Computed values

crystal & symmetry & system & functional & remark & substitutional energy [eV] \\
\hline
Hf2 Ir1 Ta1 & P4/mmm, no. 123 & Pt-on-Ir substitution, 1 in 8 & GGA-PBEsol & - & -0.31 \\
C5 Si2 Ti1 W2 & P3m1, no. 156 & Al-on-Si substitution (site 2 of 2), 1 in 8 & TM & doubtful: it includes the strain energy of another functional's geometry & 0.03 \\
Cd1 Hg1 S3 Zn1 & P1, no. 1 & Li-on-Zn substitution, 1 in 4 & LDA & doubtful: it includes the strain energy of another functional's geometry & -0.24 \\
Br1 O4 Tl1 & Pnma, no. 62 & Cd-on-Tl substitution, 1 in 4 & TM & doubtful & 0.90 \\
Au1 Cu1 Ge2 Sr1 & I-4m2, no. 119 & Si-on-Ge substitution, 1 in 10 & GGA-PBEsol & - & -0.08 \\
Bi2 Mn1 S4 & P-1, no. 2 & Sb-on-Mn substitution (site 2 of 2), 1 in 4 & r2SCAN+rVV10 & not the ground state; doubtful: it includes the strain energy of another functional's geometry & 2.73 \\
BaAg2SnS3Se & P1 & Cu substituting for Ag (site 2 of 2), 1 in 8 & GGA-PBEsol & - & -0.03 \\
La8As3PS4 & R-3m & Te substituting for S (site 2 of 2), 1 in 8 & GGA-PBEsol & - & 1.59 \\
Ni3 Si1 & P6$_3$/mmc, no. 194 & Pt-on-Ni substitution, 1 in 18 & SOGGA11 & doubtful: it includes the strain energy of another functional's geometry & -0.34 \\
Na6 P4 W1 & P6$_3$mc, no. 186 & S-on-P substitution (7-fold site), 1 in 16 & HSE06 & doubtful: it includes the strain energy of another functional's geometry & -0.74 \\
F8 Sr1 Y2 & P4/mmm, no. 123 & Cl-on-F substitution, 1 in 24 & SevenNet-l3i5+D3(BJ) (machine-learned potential) & - & 2.51 \\
Ag1 Au2 Ca2 In3 Y1 & Cm, no. 8 & Hf-on-Ca substitution, 1 in 6 & HSE06 & - & 0.71 \\
Al3 Zn1 & C2/m, no. 12 & Cd-on-Zn substitution, 1 in 9 & MACE-MPA-0 (machine-learned potential) & - & 0.37 \\
In2 O7 Si2 & C2/m, no. 12 & Ga-on-Si substitution, 1 in 8 & r2SCAN+rVV10 & - & 5.96 \\
Ir1 Ni1 Se4 & C2/m, no. 12 & Cl-on-Se substitution (next to 2 Ir and 1 Ni), 1 in 24 & rev-vdW-DF2 & doubtful: it includes the strain energy of another functional's geometry & -0.50 \\
Ga1 Mg1 Sc1 & P31m, no. 157 & Cd-on-Ga substitution (next to 6 Mg and 3 Sc), 1 in 9 & GGA-PBEsol & - & 0.66 \\
Al1 Co2 Si2 & P-3m1, no. 164 & In-on-Al substitution, 1 in 9 & GAM & - & 2.13 \\
Al4 Mo1 & Cm, no. 8 & Sn-on-Al substitution (site 6 of 7), 1 in 24 & r²SCAN & - & 0.77 \\
Al3 As1 N1 P1 & P1, no. 1 & Si-on-P substitution (site 2 of 2), 1 in 8 & GGA-PBEsol & doubtful: it includes the strain energy of another functional's geometry & 2.07 \\
Bi1 Ge1 Te3 & P-31m, no. 162 & P-on-Te substitution, 1 in 18 & N12 & doubtful: it includes the strain energy of another functional's geometry & 1.19 \\
rock salt GaN & Fm-3m, no. 225 & W-on-Ga substitution, 1 in 16 & r²SCAN & - & 2.18 \\
Ag1 Na1 O1 & Cmme, no. 67 & Co-on-Ag substitution, 1 in 8 & r2SCAN+rVV10 & - & -0.27 \\
Al4 Ca3 Pd4 & I-42m, no. 121 & Pt-on-Pd substitution, 1 in 12 & MACE-MPA-0 (machine-learned potential) & - & -0.64 \\
MgCd2Hg4Te7 & P1 & In substituting for Hg (site 2 of 4), 1 in 8 & revTPSS & doubtful: it includes the strain energy of another functional's geometry & 0.10 \\
2H-CuAlO$_2$ & P6$_3$/mmc, no. 194 & Fe-on-Al substitution, 1 in 8 & GGA-PBEsol & - & 5.16 \\
ordered Mg$_{0.2}$Zn$_{0.8}$S$_{0.8}$Se$_{0.2}$ & Imm2, no. 44 & Al-on-Mg substitution, 1 in 5 & HSE06 & - & 2.50 \\
ordered Ga$_{0.2}$Al$_{0.8}$P$_{0.4}$As$_{0.6}$ & Cm, no. 8 & In-on-Al substitution (site 3 of 4), 1 in 12 & LDA & doubtful: it includes the strain energy of another functional's geometry & 0.68 \\
PdAu2In & I-4m2 & Zn substituting for In, 1 in 8 & HSE06 & - & 0.18 \\
Ag2O3 & Fdd2 & Ir substituting for Ag, 1 in 12 & HSE06 & doubtful: it relaxed to a cell whose proportions differ from the given one's by over 8% & -1.87 \\
beta-CoAl & - & Ni-on-Co substitution, 1 in 16 & r²SCAN & - & -0.01 \\
Ga1 In2 P2 Sb1 & Cm, no. 8 & Mg-on-In substitution (next to 3 P and 1 Sb), 1 in 12 & LDA & doubtful: it includes the strain energy of another functional's geometry & -0.44 \\
Hf1 O8 Sr1 V2 & C2/m, no. 12 & S-on-O substitution (site 2 of 3), 1 in 32 & GGA-PBEsol & - & 2.36 \\